The (100) surface of CuIn2PSe2 in I-4m2 (ending in CuIn2PSe2 over CuIn2PSe2) was studied in r2SCAN+rVV10, where its E_surf equals 0.71 J/m². The (010) surface of Gd4Al4O11 in Pm (ending in half a plane of Gd2O over 2 O) was studied in r2SCAN, where its E_surf equals 1.62 J/m². Within r2SCAN, a (100)-oriented Ba(NH3)(BH4)2 surface in #62 (outermost layer 2 H (out of H2B), subsurface B (out of H2B) and H) is found to have an E_surf of 0.16 J/m². The point defect Al_Mg in trirutile-type magnesium tantalate was studied in r2SCAN with HSE06 band edges (remark: further charges may be stable), where its zero-phonon line for hole capture in charge state 0 equals 3.82 eV, its structural relaxation energy after a defect of charge 0 captures a hole equals 1.10 eV, its mean phonon energy ħω for hole capture at q = 0 equals 71 meV, its lower bound on the Huang–Rhys factor S for hole capture in charge state 0 equals 15.5, its classical nonradiative hole-trapping barrier (defect charge 0 before capture) equals 1.68 eV and its emission maximum assuming radiative hole capture by a center of charge 0 equals 2.72 eV. Within r2SCAN+U, the (100) face of NiSb2O6 (nickel antimonate) in #136 (outermost layer 3 O, subsurface NiSb2) is found to have an E_surf of 1.48 J/m². InSeCl (indium selenide chloride) in #14 was studied in r2SCAN+rVV10, where its exfoliation energy (E_exf) equals 13.2 meV/Å², its exfoliation energy per atom equals 57 meV atom⁻¹, its monolayer ionization energy equals 6.95 eV and its χ (monolayer) equals 4.09 eV. Within r2SCAN, the point defect v_Sc^× in Sc5TiN6 in #12 (2a site (0, 0, 0), Sc-rich conditions) is found to have a formation energy of 5.34 eV. a (210)-oriented ordered In0.5Al0.5Cl2 surface in #62 (outermost layer Cl, subsurface Cl and Cl) was studied in r2SCAN+rVV10, where its vertical relaxation of surface chlorine (negative towards the centre of the slab) equals -0.32 angstrom. Within DD-RSH-CAM, P on S's site in 1T-TiS2 in P-3m1 is found to have a (-/+) transition level above the valence band of 0.12 eV and a (-/+) transition level below the conduction band of 0.51 eV. The point defect v_O^× in ordered Ba0.25Sr0.75O in #65 (O-rich environment, lattice site 4h, frac. coords 0.26 0 0.5) was studied in r2SCAN, where its energy of formation with atoms fixed at their unrelaxed positions equals 6.97 eV. Within HSE06, a (110)-oriented BaAuSeF surface in #67 (outermost layer a half-occupied layer of Au, subsurface BaSeF, from the bulk band edges) is found to have an electron affinity of 2.17 eV. Within r2SCAN+rVV10, the (100) surface of BaBAsS4 in Pnma (ending in S over BAs, 2 S and S, from the bulk band edges) is found to have an electron affinity of 4.10 eV. Within HSE06, the (310) face of CaC2 (calcium carbide) in #139 (outermost layer a half-occupied layer of CaC2, subsurface CaC2, from the bulk band edges) is found to have an ionization energy of 6.01 eV. a (11-20)-oriented α-gallium fluoride surface (outermost layer 2 F, subsurface F) was studied in r2SCAN, where its E_surf equals 0.86 J/m². Within r2SCAN+rVV10, SnGe6Te8 in #148 is found to have a cell volume per atom of 30.9 A^3/atom. a (22-1)-oriented AgNi(CO3)2 surface in #15 (outermost layer O, subsurface O and 2 O) was studied in r2SCAN+U, where its vertical relaxation of surface oxygen (negative towards the centre of the slab) equals -0.19 angstrom. The point defect Li_Zn in ordered Cd0.5Zn0.5S in #26 (under the most favorable growth conditions for the defect) was studied in r2SCAN with HSE06 band edges, where its energy of defect formation with the Fermi level at the gap centre equals 0.11 eV. The (100) face of TeO3 (tellurium trioxide) in #52 (outermost layer 2 O, subsurface O, from the bulk band edges) was studied in r2SCAN, where its electron affinity equals 7.99 eV. Within r2SCAN with HSE06 band edges, Co on Sn's site in α-PbO2-type SnO2 in Pbcn (remark: further charges may be stable) is found to have a 0–0 transition energy for electron capture starting from charge state +1 of 1.85 eV, a lattice relaxation energy for electron capture by the +1 charge state of 0.56 eV, a mean energy of the phonons coupled to electron capture by a center of charge +1 of 64 meV, a Huang–Rhys factor (lower bound) for electron capture in the +1 charge state of 8.7, a classical NMP barrier (e⁻ capture, initial charge state +1) of 0.75 eV and a luminescence band maximum for radiative capture of an electron by the defect with charge +1 of 1.29 eV. Within r2SCAN, the (101) surface of Sr4Ca3Mg in P4/mmm (ending in Sr over Ca and Sr) is found to have a WF of 2.71 eV. An electron trapped by its own lattice distortion in ilmenite zinc metastannate was studied in r2SCAN (remark: no self-trapped carrier was found), where its self-trapping energy EST equals 0.00 eV. A dilute B solute on Si's site in Co2Si in Pnma was studied in r2SCAN, where its ΔH_soln (at solute saturation) equals 1.10 eV and its volume change of the host lattice equals -3.6 Å³ per solute atom. Within r2SCAN+rVV10 with HSE06 band edges, the point defect S_O in C17H17NO4Zn in #5 (4c site at fractional coordinates (0.21, 0.33, 0.33), chemical potentials from the compound's predicted decomposition products) is found to have an energy of defect formation with the Fermi level at the gap centre of 1.38 eV. A self-localized hole in Ba13Sn8Si6As22 in #121 was studied in r2SCAN+rVV10 (remark: no self-trapped carrier was found), where its self-trapping energy EST equals 0.00 eV.